Computed values

According to r2SCAN meta-GGA, a (110)-oriented Ti2ZrCN2 surface (#139) (6.6 Å film) has a theoretical Eg of 0.0 eV.

According to DFT (PBE), HfSn3Si2Ge2O16 (#25) has a conduction-band effective mass of 0.25 m_0.